Simulation summary

When orthorhombic NbPd₂ (Immm) is calculated with PET-OMat-S (machine-learned potential), the volume per atom is 16.0 A^3/atom.